{"formula": "FrRbK2BrCl3", "sg": "Pm", "xc": "r2SCAN", "formation energy [eV/atom]": -2.15}
{"formula": "(101)-oriented RuCu2Al3 surface", "sg": "No. 123", "case": "14.2-Å-thick slab", "xc": "HSE06", "density of states within about 0.2 eV of the Fermi level [states/eV per atom]": 0.215}
{"formula": "(010)-oriented Y3Ni2Si2 surface", "sg": "No. 71", "case": "4.1-Å-thick slab", "xc": "r2SCAN", "mean distance to the nearest neighbour [Å]": 2.447, "distance between the film's outermost nuclei [Å]": 2.846, "shortest distance between two atoms [Å]": 2.268}
{"formula": "KP2BiS6", "sg": "P21", "case": "neutral P vacancy (site 2 of 2), 40-atom cell, from the pure elements", "xc": "PET-OMat-S (machine-learned potential)", "formation energy [eV]": 2.11}
{"formula": "Sn2MnTe4", "sg": "C2/m", "xc": "SevenNet-l3i5 (machine-learned potential)", "remark": "doubtful: it relaxed to a cell whose proportions differ from the given one's by over 8%", "volume [Å³/atom]": 30.8}
{"formula": "Ga7P3As2Sb2", "sg": "No. 8", "case": "Ge_Ga defect (site 3 of 7), Ge doping level: 14.3%", "xc": "r2SCAN+SOC", "calculated gap between filled and empty levels [eV]": 0.000}
{"formula": "(101)-oriented Hf4MoPd surface", "sg": "No. 123", "case": "9.4-Å-thick slab", "xc": "rMS-RPBEl", "work function [eV]": 3.22}
{"formula": "Bi2AsS2", "sg": "C2/m", "xc": "PBEsol", "volume [Å³/atom]": 24.8}